Simulation summary

r2SCAN meta-GGA predicts that an O atom (bonded to 1 In and 2 Ga; 3.30 Å from the defect) at an O vacancy holding one H (charge +1; as H on metal; the missing O was bonded to 1 In and 2 Ga; nearest metals Ga at 1.7 Å, In at 2.7 Å, Ga at 2.9 Å, Ga at 3.0 Å and Zn at 3.1 Å) in amorphous oxide with a metal composition of In:Ga:Zn = 1:2:1 (remark: such values missed their lab check; a learned potential made the glass) has a quadrupole coupling C_Q of ¹⁷O of 4.40 MHz and a field-gradient asymmetry η of 0.45.
LAK on r²SCAN geometries gives an O atom (bonded to 2 In and 2 Ga; 3.58 Å from the defect) at interstitial H (charge +1; as a hydroxyl; nearest metals Ga at 2.3 Å, In at 2.4 Å, Ga at 2.5 Å, In at 2.7 Å and Ga at 2.8 Å) in amorphous In-Ga mixed oxide with a molar In-to-Ga ratio of 1:5 (remark: such values missed their lab check; a learned potential made the glass) a quadrupole coupling C_Q of ¹⁷O of -2.49 MHz.
r2SCAN meta-GGA predicts that an O atom (of a hydroxyl; neighbours Zn at 1.91 Å (which has 4 O), Zn at 1.99 Å (4 O), Ga at 2.35 Å (5 O); H at 0.993 Å; 0.99 Å from the defect) at interstitial H (charge +1; as a hydroxyl; nearest metals Zn at 2.2 Å, Zn at 2.5 Å, Ga at 2.7 Å, Zn at 2.7 Å and Ga at 2.8 Å) in amorphous Ga-Zn mixed oxide with a molar Ga-to-Zn ratio of 1:1 (remark: such values missed their lab check; a learned potential made the glass; includes a lasting rearrangement of the glass; the sign means little, as η is near 1) has a quadrupole coupling C_Q of ¹⁷O of -4.31 MHz and a field-gradient asymmetry η of 0.89.
LAK on r²SCAN geometries gives an O atom (bonded to 3 In and 1 Zn at 1.98 to 2.27 Å) in amorphous In-Zn oxide (In:Zn = 1:1) (defect-free, quenched sample 7) (remark: such values missed their lab check; a learned potential made the glass) a quadrupole coupling C_Q of ¹⁷O of -2.40 MHz.
r2SCAN meta-GGA predicts that an O atom (bonded to 1 In and 3 Zn; 2.68 Å from the defect) at an O vacancy with one H 2.7 Å away (charge -1; as H on metal; the missing O was bonded to 1 In, 1 Ga and 1 Zn; the metals nearest to the vacant site are In at 1.3 Å, Ga at 1.6 Å, Zn at 2.7 Å, In at 3.1 Å and Ga at 3.4 Å) in amorphous InGaZnO4 (cooled at 270 K/ps) (remark: such values missed their lab check; a learned potential made the glass; metals trap two of the electrons, and in HSE06 such forms are almost never as stable as charge +1) has a quadrupole coupling C_Q of ¹⁷O of -1.67 MHz and a field-gradient asymmetry η of 0.81.
HSE06 on r²SCAN geometries gives an O atom (bonded to 1 In and 2 Ga; 2.63 Å from the defect) at an O vacancy with one H 2.1 Å away (charge -1; as H on metal; the missing O was bonded to 2 Ga and 1 Zn; the metals nearest to the vacant site are Ga at 1.4 Å, Ga at 1.4 Å, Zn at 2.1 Å, In at 3.1 Å and Zn at 3.1 Å) in amorphous oxide with a metal composition of In:Ga:Zn = 1:1:2 (remark: such values missed their lab check; a learned potential made the glass; metals trap two of the electrons, and in HSE06 such forms are almost never as stable as charge +1) a quadrupole coupling C_Q of ¹⁷O of 6.08 MHz.
LAK on r²SCAN geometries gives an O atom (bonded to 2 Ga and 1 Zn at 1.81 to 2.00 Å) (the lower in coupling of 2 such) in amorphous Ga-Zn mixed oxide with a molar Ga-to-Zn ratio of 5:1 (quenched structure 8, no defects) (remark: such values missed their lab check; a learned potential made the glass) a quadrupole coupling C_Q of ¹⁷O of -2.69 MHz.
r2SCAN meta-GGA predicts that an O atom (bonded to 2 Ga and 2 Zn; to 2 Ga and 1 Zn without the defect; 2.60 Å from the defect) at an O vacancy holding one H (charge -1; as H on metal; the missing O was bonded to 2 Ga and 1 Zn; nearest metals Ga at 1.4 Å, Zn at 1.8 Å, Ga at 2.2 Å, Ga at 3.1 Å and Ga at 3.2 Å) in amorphous Ga-Zn mixed oxide with a molar Ga-to-Zn ratio of 2:1 (remark: such values missed their lab check; a learned potential made the glass; metals trap two of the electrons) has a quadrupole coupling C_Q of ¹⁷O of 3.37 MHz and a field-gradient asymmetry η of 0.53.
r2SCAN meta-GGA gives an O atom (bonded to 2 In and 2 Ga; 3.84 Å from the defect) at interstitial H (charge -1; as a hydroxyl; nearest metals In at 2.6 Å, Ga at 2.8 Å, In at 2.9 Å, Ga at 3.0 Å and In at 3.1 Å) in amorphous oxide with a metal composition of In:Ga:Zn = 2:3:1 (remark: such values missed their lab check; a learned potential made the glass; metals trap two of the electrons, and in HSE06 such forms are almost never as stable as charge +1; includes a lasting rearrangement of the glass) a quadrupole coupling C_Q of ¹⁷O of 3.17 MHz and a field-gradient asymmetry η of 0.49.
HSE06 on r²SCAN geometries predicts that an O atom (bonded to 3 Ga; 3.68 Å from the defect) at interstitial H (charge -1; as H on metal; nearest metals Ga at 1.6 Å, Ga at 2.5 Å, Ga at 3.0 Å, Ga at 3.2 Å and Ga at 3.3 Å) in amorphous Ga2O3 (remark: such values missed their lab check; a learned potential made the glass; usually not the lowest form at this charge; includes a lasting rearrangement of the glass) has a quadrupole coupling C_Q of ¹⁷O of 4.35 MHz.
r²SCAN with semicore states gives an O atom (bonded to 2 Ga and 1 Zn at 1.83 to 2.03 Å) (the lower in coupling of 2 such) in amorphous Ga-Zn mixed oxide with a molar Ga-to-Zn ratio of 1:2 (quenched structure 6, no defects) (remark: such values missed their lab check; a learned potential made the glass) a quadrupole coupling C_Q of ¹⁷O of 5.74 MHz.
LAK on r²SCAN geometries gives an O atom (bonded to 1 Ga and 3 Zn at 1.86 to 2.11 Å) in amorphous oxide with a metal composition of In:Ga:Zn = 5:1:6 (quenched structure 7, no defects) (remark: such values missed their lab check; a learned potential made the glass) a quadrupole coupling C_Q of ¹⁷O of -2.39 MHz.
LAK on r²SCAN geometries gives an O atom (bonded to 1 Ga and 2 Zn; 3.88 Å from the defect) at interstitial H (charge +1; as a hydroxyl; nearest metals Zn at 2.4 Å, Zn at 2.4 Å, Zn at 2.5 Å, Zn at 2.5 Å and Zn at 2.7 Å) in amorphous Ga-Zn oxide (Ga:Zn = 1:5) (remark: such values missed their lab check; a learned potential made the glass) a quadrupole coupling C_Q of ¹⁷O of 5.30 MHz.
LAK on r²SCAN geometries predicts that an O atom (bonded to 3 In and 1 Ga at 2.10 to 2.21 Å) (the higher in coupling of 2 such) in amorphous In-Ga mixed oxide with a molar In-to-Ga ratio of 3:1 (quenched structure 8, no defects) (remark: such values missed their lab check; a learned potential made the glass) has a quadrupole coupling C_Q of ¹⁷O of 1.77 MHz.
LAK on r²SCAN geometries predicts that an O atom (neighbours Ga at 1.84 Å (which has 4 O), Ga at 1.92 Å (3 O), In at 2.11 Å (5 O); 2.52 Å from the defect) at an O vacancy holding one H (charge -1; as H on metal; the missing O was bonded to 1 In and 2 Ga; nearest metals Ga at 1.8 Å, In at 2.1 Å, Ga at 2.4 Å, In at 3.0 Å and Ga at 3.6 Å) in amorphous In-Ga mixed oxide with a molar In-to-Ga ratio of 1:2 (remark: such values missed their lab check; a learned potential made the glass; it may ionize in a larger cell; metals trap two of the electrons, and in HSE06 such forms are almost never as stable as charge +1) has a quadrupole coupling C_Q of ¹⁷O of 3.88 MHz and a field-gradient asymmetry η of 0.09.
HSE06 on r²SCAN geometries gives an O atom (bonded to 1 In and 2 Ga; 3.19 Å from the defect) at an O vacancy (charge 0; the missing O was bonded to 2 In and 1 Zn; nearest metals In at 1.8 Å, Zn at 2.0 Å, In at 2.1 Å, In at 3.5 Å and Ga at 3.5 Å) in amorphous oxide with a metal composition of In:Ga:Zn = 4:2:3 (remark: such values missed their lab check; a learned potential made the glass) a quadrupole coupling C_Q of ¹⁷O of 5.43 MHz.
HSE06 on r²SCAN geometries gives an O atom (bonded to 5 Zn; 3.34 Å from the defect) at interstitial H (charge +1; as a hydroxyl; nearest metals Zn at 2.3 Å, Zn at 2.4 Å, In at 2.5 Å, Zn at 2.5 Å and Zn at 2.6 Å) in amorphous In-Zn mixed oxide with a molar In-to-Zn ratio of 1:2 (remark: such values missed their lab check; a learned potential made the glass) a quadrupole coupling C_Q of ¹⁷O of 2.51 MHz.
HSE06 on r²SCAN geometries gives an O atom (bonded to 2 In and 1 Ga; 2.56 Å from the defect) at an O vacancy with one H 3.4 Å away (charge -1; as H on metal; the missing O was bonded to 3 In and 1 Ga; the metals nearest to the vacant site are In at 1.5 Å, In at 2.0 Å, Ga at 2.2 Å, In at 3.3 Å and Ga at 3.6 Å) in amorphous In-Ga oxide (In:Ga = 1:1) (remark: such values missed their lab check; a learned potential made the glass; metals trap two of the electrons, and in HSE06 such forms are almost never as stable as charge +1) a quadrupole coupling C_Q of ¹⁷O of -2.91 MHz.
r2SCAN meta-GGA predicts that an O atom (bonded to 2 In and 1 Zn; 2.85 Å from the defect) at an O vacancy (charge +2; the missing O was bonded to 3 In and 1 Zn; nearest metals Zn at 2.1 Å, In at 2.4 Å, In at 2.5 Å, In at 3.0 Å and Zn at 3.7 Å) in amorphous In-Zn oxide (In:Zn = 2:1) (remark: such values missed their lab check; a learned potential made the glass; includes a lasting rearrangement of the glass) has a quadrupole coupling C_Q of ¹⁷O of 5.91 MHz and a field-gradient asymmetry η of 0.65.
r2SCAN meta-GGA gives an O atom (bonded to 2 In and 1 Ga; 2.65 Å from the defect) at an O vacancy holding two H (charge 0; as two H on metals; the missing O was bonded to 1 In and 2 Ga; nearest metals Ga at 2.1 Å, In at 2.1 Å, Ga at 2.4 Å, Ga at 3.2 Å and In at 3.7 Å) in amorphous oxide with a metal composition of In:Ga:Zn = 3:2:1 (remark: such values missed their lab check; a learned potential made the glass) a quadrupole coupling C_Q of ¹⁷O of 5.61 MHz and a field-gradient asymmetry η of 0.47.
r²SCAN with semicore states gives an O atom (bonded to 4 Zn at 1.99 to 2.03 Å) in amorphous In-Zn mixed oxide with a molar In-to-Zn ratio of 1:5 (quenched structure 3, no defects) (remark: such values missed their lab check; a learned potential made the glass) a quadrupole coupling C_Q of ¹⁷O of 2.38 MHz.
LAK on r²SCAN geometries gives an O atom (bonded to 2 In and 1 Ga; 2.94 Å from the defect) at interstitial H (charge -1; as a hydroxyl; nearest metals In at 2.5 Å, In at 2.6 Å, In at 2.7 Å, Ga at 2.8 Å and Ga at 3.1 Å) in amorphous In-Ga mixed oxide with a molar In-to-Ga ratio of 2:1 (remark: such values missed their lab check; a learned potential made the glass; metals trap two of the electrons, and in HSE06 such forms are almost never as stable as charge +1; includes a lasting rearrangement of the glass; the sign means little, as η is near 1) a quadrupole coupling C_Q of ¹⁷O of -3.59 MHz.
LAK on r²SCAN geometries predicts that an O atom (bonded to 3 In and 1 Zn at 2.09 to 2.19 Å) in amorphous In-Ga-Zn oxide (In:Ga:Zn = 3:1:1) (defect-free, quenched sample 6) (remark: such values missed their lab check; a learned potential made the glass) has a quadrupole coupling C_Q of ¹⁷O of -1.69 MHz.
r²SCAN with semicore states predicts that an O atom (bonded to 4 Zn at 1.96 to 2.04 Å) in amorphous oxide with a metal composition of In:Ga:Zn = 1:3:6 (quenched structure 5, no defects) (remark: such values missed their lab check; a learned potential made the glass) has a quadrupole coupling C_Q of ¹⁷O of -2.26 MHz.
LAK on r²SCAN geometries predicts that an O atom (bonded to 3 In and 1 Zn; 2.75 Å from the defect) (the higher in coupling of 2 such) at an O vacancy with one H 2.5 Å away (charge -1; as H on metal; the missing O was bonded to 2 In, 1 Ga and 1 Zn; the metals nearest to the vacant site are In at 1.8 Å, In at 1.9 Å, In at 2.7 Å, In at 3.3 Å and Ga at 3.6 Å) in amorphous oxide with a metal composition of In:Ga:Zn = 5:1:3 (remark: such values missed their lab check; a learned potential made the glass; it may ionize in a larger cell; metals trap two of the electrons, and in HSE06 such forms are almost never as stable as charge +1) has a quadrupole coupling C_Q of ¹⁷O of 1.59 MHz.
r²SCAN with semicore states predicts that an O atom (bonded to 2 In and 2 Zn at 2.05 to 2.16 Å) in amorphous In-Ga-Zn oxide (In:Ga:Zn = 2:1:2) (defect-free, quenched sample 7) (remark: such values missed their lab check; a learned potential made the glass; the sign means little, as η is near 1) has a quadrupole coupling C_Q of ¹⁷O of -2.37 MHz.
LAK on r²SCAN geometries predicts that an O atom (bonded to 1 In and 3 Zn; 2.60 Å from the defect) at an O vacancy holding one H (charge -1; as H on metal; the missing O was bonded to 1 In and 3 Zn; nearest metals Zn at 1.7 Å, Zn at 1.9 Å, Zn at 2.0 Å, In at 2.4 Å and Zn at 3.6 Å) in amorphous oxide with a metal composition of In:Ga:Zn = 1:1:4 (remark: such values missed their lab check; a learned potential made the glass; it may ionize in a larger cell; metals trap two of the electrons, and in HSE06 such forms are almost never as stable as charge +1; includes a lasting rearrangement of the glass; the sign means little, as η is near 1) has a quadrupole coupling C_Q of ¹⁷O of -1.95 MHz.
r2SCAN meta-GGA predicts that an O atom (bonded to 3 In and 1 Ga; 3.76 Å from the defect) at an O vacancy (charge 0; the missing O was bonded to 4 In; nearest metals In at 1.4 Å, In at 2.1 Å, In at 2.2 Å, In at 2.5 Å and In at 3.8 Å) in amorphous In-Ga-Zn oxide (In:Ga:Zn = 10:1:1) (remark: such values missed their lab check; a learned potential made the glass; it may ionize in a larger cell) has a quadrupole coupling C_Q of ¹⁷O of -2.20 MHz and a field-gradient asymmetry η of 0.55.
r2SCAN meta-GGA gives an O atom (bonded to 3 Ga; 2.80 Å from the defect) at interstitial H (charge -1; as a hydroxyl; nearest metals Ga at 2.3 Å, Ga at 2.4 Å, Ga at 2.6 Å, Ga at 2.7 Å and Ga at 2.8 Å) in amorphous oxide with a metal composition of In:Ga:Zn = 1:4:1 (remark: such values missed their lab check; a learned potential made the glass; metals trap two of the electrons, and in HSE06 such forms are almost never as stable as charge +1; includes a lasting rearrangement of the glass) a quadrupole coupling C_Q of ¹⁷O of 3.11 MHz and a field-gradient asymmetry η of 0.62.